{"formula": "InF₃ surface with (011̄2) orientation", "case": "ligand transfer F* + CCl4 → Cl* + CFCl3, which hands Cl to a top In atom (originally bonded to 6 F), simulation cell with a 1.17 nm² cross-section parallel to the surface", "xc": "r2SCAN+rVV10", "remark": "not checked against measurements", "adsorption energy before reaction (negative if bound) [eV]": -0.44, "reaction energy (from the separated reactants to the separated products) [eV]": -0.58, "reaction energy (from the separated reactants to the adsorbed products, before desorption) [eV]": -0.58}